## 4H-silicon carbide, Mn dopant on a C site, 4H phase, quasicubic C site, +1 charge state, spin moment 2 μB, Mn displaced into an interstitial–vacancy-like configuration, without scattering by free carriers, direction-averaged
PBEsol (partly with r²SCAN force constants) + T-matrix and Boltzmann transport results
remark: the same calculation in r2SCAN missed its lab check on dopants that give free carriers; the defect's scattering is probably a little low; leaves out scattering by the defect's spin or reorientation; rough, as it's largely extrapolated to long waves; from a small supercell, whose images affect the defect strongly
κL at room temperature with 1 × 10²¹ defects/cm³: 56.2 W/m·K

## amorphous mixed oxide of indium, gallium and zinc in the atomic proportions 2:1:2, In atom (bonded to 5 O; 3.59 Å from the defect) at an O vacancy (charge 0; the missing O was bonded to 1 Ga and 3 Zn; nearest metals Zn at 1.2 Å, Ga at 1.9 Å, Zn at 2.3 Å, Zn at 2.6 Å and Zn at 3.6 Å)
LAK on r²SCAN geometries results
remark: such values missed their lab check, which had only other elements; a learned potential made the glass
indium-115 quadrupolar coupling C_Q: 161 MHz

## TiSi2O6 glass, one triplet O2 molecule, at one cell's bottleneck, in a ring of 3 Ti, 4 Si and 7 O atoms, centred 1.98 Å from the nearest atom of the undisturbed glass, closest contact O to O 2.39 Å
PBE0-D3(BJ) on r²SCAN+rVV10 geometries results
remark: not checked against measurements; a learned potential made the glass; the search can miss sites where the gas takes an electron or reacts
percolation barrier for permeation through the glass, measured from the free gas: 0.69 eV
diffusion barrier (highest point on the lowest-barrier path through the glass, relative to the lowest-energy site): 0.95 eV

## β-Si3N4(0001) with surface densities of 6.0 nm⁻² for NH2 and 6.0 nm⁻² for NH, band of the wag of NH2 bonded to N (one mode per cell) at the reacting site after the step N-MoF5* + N2H4 → N-MoF4(NHNH2)* + HF (earlier: MoF6 binds at N-H and loses F as HF; one surface proton had also moved), 1.5 nm² supercell
rev-vdW-DF2 results
remark: not checked against measurements; the product may have lower forms
out-of-plane IR intensity per cell: 130 km/mol

## substrate-free ZrO2 film with a thickness of 6 cation layers, cut parallel to the (100) plane of the polar Pca21 crystal, polar axis c, bare 1×2 supercell (51 Å²), 1 Nb_Zr and 1 N_O in the second cation layer
r²SCAN+rVV10 results
remark: this method missed its lab check; the doped film is only metastable with the dopants in the middle
E_seg (vs. film center, < 0 favorable): -0.164 eV per Nb

## o-HfO2 (Pca21), (Sr_Hf–Ta_Hf) defect complex, charge 0, spin 1/2, about C1 symmetry, nucleus: Hf with 7 O at 2.01 to 2.31 Å, 2.08 Å from the atom with the most spin
hybrid DFT (HSE06) results
remark: this charge is never the stable one; the electron may be partly the host's own
spin-up minus spin-down electron count in the atom's Voronoi cell: -0.012 electrons
s-orbital spin population in the atom's PAW sphere: -0.001 electrons
atomic p spin population ρp (PAW sphere): -0.001 electrons
d contribution to the site's PAW-sphere spin magnetisation: -0.012 electrons

## lone Ru adatom on an Sb-doped Ru(0001) surface (1/4 of top-layer sites substituted)
transition-state theory on r²SCAN+rVV10 with PBEsol's prefactor results
remark: not checked against measurements; functionals disagree on its spin; the slab's magnetism may be an artefact; the added element's arrangement is assumed
site-to-site jump frequency per path along the easiest direction at 25 °C: 670 s⁻¹
site-to-site jump frequency per path along the easiest direction at 100 °C: 56000 s⁻¹

## alpha-Ge, (C_Ge–C_Ge) defect complex, net magnetization 0 μB (q = 0), 1 μB (q = -1)
HISS results
remark: a lower electronic state was found; the pair isn't bound at some charges; one vibration describes it poorly; from an extrapolated curve; such values missed their lab check
Huang–Rhys factor on the q = -1 potential energy surface, starting from the q = 0 structure: 96

## Mn substituting for Al at the Σ3 (112)[1-10] symmetric tilt grain boundary in L12 Al3Sc, 0.61 solute atoms per nm²
LDA + Landauer transport results
remark: the same calculation in r2SCAN missed its lab check on pure metals' clean boundaries; what a magnetic solute adds depends strongly on the functional; may not be converged
AR_↑: 3.72 fΩ m²
specific resistance of the spin-down channel: 3.55 fΩ m²

## InGaZnO4 in the amorphous phase, Zn atom (bonded to 3 O; to 4 O without the defect; 1.82 Å from the defect) at an O vacancy holding one H (charge -1; as H on metal; the missing O was bonded to 1 Ga and 3 Zn; nearest metals Zn at 1.6 Å, Zn at 1.8 Å, Ga at 1.9 Å, Zn at 2.0 Å and In at 3.4 Å)
DFT (r2SCAN) results
remark: not checked against measurements; a learned potential made the glass; metals trap two of the electrons, and in HSE06 such forms are almost never as stable as charge +1; without the cell's charged background, about 0.2 eV higher per unit of positive charge; with the core hole its sign may differ
Zn 1s binding energy shift in the initial-state approximation, relative to the Zn mean in the pristine film: 0.84 eV
Zn 1s binding energy shift without final-state effects, relative to the same atom in the absence of the defect: 0.65 eV

## Zr in place of one Si atom 1.9 Å below the Co/Si-terminated CoSi2(110) surface
RPBE on rescaled rev-vdW-DF2 geometries results
remark: the same calculation in rev-vdW-DF2 missed its lab check on pure metals
substitution energy of Zr for Si relative to bulk Zr and bulk Si: 0.29 eV
energy change on moving the impurity to this site from an equivalent site 3.8 Å below the surface: -0.12 eV

## gaseous AsMe2Ph, name: dimethyl(phenyl)arsine
binary-encounter-Bethe (BEB) theory on G0W0 levels//ωB97X-D3(BJ) results
remark: this method missed its lab check
maximum total electron-impact ionization cross section: 25.0 Å²

## rutile GeO2 (P42/mnm), (Si_Ge–Va_Ge) defect complex, charge -2, spin 1, about C1 symmetry, nucleus: Si with 6 O at 1.76 to 1.81 Å, part of the defect, 5.4 Å from the atom with the most spin
r²SCAN on HSE06 geometries results
remark: the isotropic part lacks core polarization
²⁹Si isotropic hyperfine coupling constant: 12.1 MHz
²⁹Si dipolar hyperfine coupling T (A∥ = a_iso + 2T): -0.32 MHz

## ZrSSe (S-Zr-Se from the bottom) on SnS2 bilayer in AbC BcA stacking, bottom-up stacking notation, uppercase anions, strained into a commensurate 1×1 cell
r²SCAN+rVV10 results
remark: not checked against measurements
absolute Γ-point VBM position (referenced to the vacuum above): -6.159 eV
layer 1 contribution to the VBM (layers counted from the bottom): 0.00 %
layer 2 contribution to the VBM (layers counted from the bottom): 100 %
M-valley conduction band edge Ec relative to the vacuum level on the upper side: -5.372 eV
projected weight of the lowest-energy conduction band state on layer 1 from the bottom: 47 %
projected weight of the lowest-energy conduction band state on layer 2 from the bottom: 53 %

## amorphous Al2O3 with 7.2 OH per nm², F atom (in a molecule with no bond to the surface; bonded to S; F-S 1.55 Å; one of 2 alike) of intact adsorbed SF4, coverage 0.90 per nm²
r²SCAN ΔSCF on r²SCAN+rVV10 geometries results
remark: not checked against measurements; one small patch, and a learned potential made the glass; the surface is metastable, as it has a lower form; partly dissociated, with a bond stretched by over 18%; at best metastable, as a reacted form is lower; less sure, as electrons probably drifted into a level that the hole pulls down
ΔBE F 1s vs. gaseous SF4 reference (F bonded to S, r(F–S) 1.56 Å): -0.45 eV
final-state (screening) part of the F 1s shift (relative to F bonded to S in gaseous SF4, F-S 1.56 Å): -1.38 eV

## zinc-blende GaAs (F-43m), C on As's site next to a vacancy of As, charge +1, spin 1/2, about Cs symmetry, nucleus: As with 4 Ga at 2.45 to 2.48 Å, 2.45 Å from the atom with the most spin, mean of 2 alike
DD-PBE0 on HSE06 geometries results
remark: this charge is never the stable one
quadrupole coupling constant e²qQ/h of ⁷⁵As: 28.5 MHz
spin-up minus spin-down electron count in the atom's Voronoi cell: 0.030 electrons

## Al (Fm-3m), substitutional-interstitial Co-N pair (Co on the Al site), 108-site supercell, pair separation 4.30 Å, 1 common host neighbor, N coordinated by 4 Al
RPBE on rescaled r²SCAN geometries results
remark: not checked against measurements; may not be converged with the k-mesh
binding energy (positive for attraction): 0.008 eV

## antiparallel bilayer of CdI2-type ZnCl2 on PtS2 sliding from AbC AcB to AbC BaC stacking, bottom-up stacking notation, uppercase anions, strained into a commensurate 1×1 cell
optB86b-vdW results
remark: not checked against measurements; this method probably binds layers somewhat too strongly
interlayer adhesion energy in AbC AcB stacking: 18.40 meV/Å²
activation energy for interlayer sliding from AbC AcB stacking: 13.03 meV per unit cell
sliding energy barrier per unit area, starting from AbC AcB stacking: 1.199 meV/Å²
activation energy for interlayer sliding from AbC BaC stacking: 12.25 meV per unit cell

## Ga replacing Si near the interface of Si3N4 on the polar Al0.25Ga0.75N surfaces, 3.7 Å into the amorphous Si3N4 from interface 2, the N face, (000-1), of Al0.25Ga0.75N against Si3N4, at a site bonded to 4 N
DFT (r2SCAN) results
remark: one site in one model; shallow levels aren't counted
stable charge state across the Al0.25Ga0.75N band gap: -1 e

## α-quartz SiO2 (P3221), P on Si's site next to a vacancy of Si, net spin 1 μB at charge 0 and 0 μB at charge -1, in a metastable form at charge 0
DFT (r2SCAN) results
remark: one vibration describes it poorly; such barriers missed their lab check, and real ones can be far lower
Marcus barrier for conduction-band electron capture by the 0 charge state: 1.97 eV

## perovskite (BaTiO3)_8 containing 4 Ba-site Sr and 4 Ti-site Hf, one quasi-random atomic arrangement, lattice vectors frozen at their stress-free values, symmetry P1, pseudo-cubic axes a, b, c from shortest to longest, one domain at 0 K
DFT (PBEsol) results
remark: the same calculation in r2SCAN+rVV10 missed its lab check; the cell is polar, so this may be a frozen ferroelectric's response
dielectric constant along b between fields of ±1 MV/cm: 66.2
b-axis induced polarization at E = 1 MV/cm (stiffer bias polarity): 5.45 μC cm⁻²
energy storage density at 1 MV/cm along b, in the stiffer direction: 2.62 J/cm³
b-axis polarisation at 1 MV/cm relative to zero field (softer sense): 6.09 μC cm⁻²
stored energy density at 1 MV/cm along the b axis for the softer field polarity: 3.01 J/cm³

## the reaction AlH(CH3)2* → AlH(CH3)* + CH3* on Al-terminated Al3Ta(110) precovered with 17.9 Ta per nm², 1.4 nm² cell
harmonic transition-state theory on rev-vdW-DF2 results
remark: this method missed its lab check on clean surfaces' barriers; the barrier may be too high, as the path starts above the reactants' lowest state; further bonds break past the saddle
log₁₀ of the surface reaction probability per collision from the gas phase at 300 °C: 0.0

## Gd,Ge-codoped polar orthorhombic (Pca2_1) Hf0.5Zr0.5O2 with Gd on 6.25% and Ge on 3.12% of the cation sites and compensating vacancies on 1.56% of the O sites, cell and ions relaxed to zero stress, single Zr15Hf14Gd2GeO63 SQS cell, single-domain state, 1 along the long axis, 3 along P measured from the fluorite phase
r²SCAN+rVV10 results
remark: functionals disagree widely
clamped-ion piezoelectric stress constant e33: 0.58 C/m²
internal-relaxation part of the piezoelectric stress coefficient e33: -1.73 C/m²

## bare Ir(111), ordered monolayer of the alcohol C4H10O (R-OH → RO* + ½ H2, R = butyl), 4.49 molecules per nm², 2 per cell
optB88-vdW on rev-vdW-DF2 geometries results
remark: not checked against measurements; noisy by about 0.05 eV
substrate work function before coating: 5.77 eV

## polar orthorhombic (Pca21) ZrO2 with Ce on 12.5% of the cation sites, (001) film at 0% biaxial strain, one quasi-random Zr28Ce4O64 cell, uniform polarization reversal with the polar and spacer layers swapping roles
HSE06 on r²SCAN+rVV10 geometries results
remark: not checked against measurements
polarization switching barrier: 25.0 meV per formula unit

## GaN(10-10) (one NH2 per top Ga, one H per top N) after HCl adsorption of 6.1 nm⁻², removal of one surface atom as NH3(g), surface unit cell of 0.99 nm²
HSE06//r²SCAN+rVV10 results
remark: not checked against measurements; an upper bound
lowest removal energy found among the sites, with any ligands supplied by the surface: 0.41 eV

## Al(C2H5)2Cp adsorbed on Al-terminated NiAl(100)
rev-vdW-DF2 results
remark: this method missed its lab check; an adsorbate's ring lies on the surface, and has nearly left its metal
formation energy (against Al(C2H5)2Cp(g)): -2.90 eV
formation energy relative to Al(s), CH4(g) and H2(g): 5.73 eV

## TS of the ligand exchange NbI5(g) + TiCl4(g) → NbClI4(g) + TiCl3I(g), singlet PES, step 2/2
ωB97X-D3(BJ) results
imag. freq. (abs. value): 30 cm⁻¹
d(I–Ti) of the additional bond between the reactants: 2.79 Å
I–Ti Mayer BO (additional inter-reactant bond): 0.67
overall charge on the first reactant's atoms by Hirshfeld (stockholder) partitioning: 0.23 e

## SiH3N(CH3)2/Si-terminated TaSi2(10-12) with an I precoverage of 6.5 nm⁻², 1.53 nm² surface supercell
rev-vdW-DF2 results
remark: this method missed its lab check on clean surfaces; the surface itself rearranges; an adsorbed state may be short-lived; it may split as it lands; the search may have missed a lower arrangement of the layer; it binds differently on the clean surface
weakening of adsorption relative to the clean surface (positive if weaker): 1.22 eV

## Nb substituted at the W position in non-crystalline Ru46W28N26, arithmetic mean over sites
DFT (r2SCAN) results
remark: a learned potential made the glass
electrons lost by Nb according to Bader charge analysis: 1.67 e
VB(Nb): 11.9 Å3
magnetic moment of the niobium atom, m(Nb): 0 μB
shortest Nb–X distance (X = any atom): 2.05 Å

## F-decorated V_O near the interface between the (100) face of orthorhombic Hf0.5Zr0.5O2 and amorphous SiO2, at a depth of 0.3 Å in orthorhombic Hf0.5Zr0.5O2, measured from interface 2
hybrid DFT (HSE06) results
remark: one site in one model; the defect moves or rebonds away from this site; includes a wider rearrangement of the stack; not checked against measurements
binding energy (positive if bound) relative to interstitial F 5.9 Å into the amorphous SiO2 (Fermi level at the VBM of orthorhombic Hf0.5Zr0.5O2): 2.27 eV
binding energy (positive if bound) relative to interstitial F 5.9 Å into the amorphous SiO2 (Fermi level at mid-gap of orthorhombic Hf0.5Zr0.5O2): 2.27 eV
binding energy (positive if bound) relative to interstitial F 5.9 Å into the amorphous SiO2 (Fermi level at the CBM of orthorhombic Hf0.5Zr0.5O2): -1.79 eV

## H-covered C(110) diamond, reaction H* + H* → H2(g) (recombinative desorption) at two bonded surface atoms (C-H and C-H), surface cell area 1.07 nm²
HSE06-D3(BJ)//r²SCAN+rVV10 results
remark: r2SCAN+rVV10 missed its lab check on barriers; a spin crossing wasn't calculated; its electronic state is in doubt; the saddle may be that of another motion
ΔE‡: 4.24 eV
activation energy of the reverse reaction starting from the adsorbed products: 0.65 eV